Simulation summary

Task: estimate the rev-vdW-DF2 result for Rh(CO) adsorbate on Si-terminated RhSi(011) with the MnP structure (lattice axes b < a < c).
Answer: nearest-neighbour Rh_ads–Si_surf distance 2.27 Å, shortest bond from adsorbate Rh to surface Rh 2.73 Å, Rh-C bond length of the adsorbed species 1.86 Å and C-O bond length of the adsorbed species 1.16 Å